Within GW (G0W0 from r²SCAN), Cd₂Zn₂Se₃Te (C2) (biaxial ε∥ = +1%, (001) plane) is found to have a calculated minimum direct band gap of 1.640 eV.
Within MACE-MPA-0 (machine-learned potential), ScPt₃Ge (P4mm) (same cell size and shape as YPt₃Ge) is found to have a Voigt–Reuss–Hill shear modulus of 26.36 GPa, an aggregate Young's modulus Y (VRH) of 73.17 GPa, a single-crystal elastic constant C11 of 157.8 GPa, a single-crystal elastic constant C12 of 67.15 GPa, a single-crystal elastic constant C13 of 88.21 GPa and a single-crystal elastic constant C33 of 185.3 GPa.